Simulation summary

When the reaction GeH3SiH3(g) + H* → SiH3* + GeH4(g) (exchange with a surface group; the molecule's Si atom gives one of its own H atoms to the leaving group, and takes the surface's) at a surface Si atom on (110)-oriented Si surface capped with H atoms (periodic cell with a 1.25 nm² cross section) is calculated with HSE06-D3(BJ)//r2SCAN+rVV10 (remark: not checked against measurements), the pre-reaction adsorption energy (negative = energetically favorable) is -0.35 eV, the overall reaction energy ΔE (isolated reactants → isolated products) is -0.18 eV, the reaction energy ΔE from non-interacting reactants to adsorbed products, desorption not included is -0.40 eV and the energy cost of releasing the product molecule from the surface into the gas phase is 0.22 eV.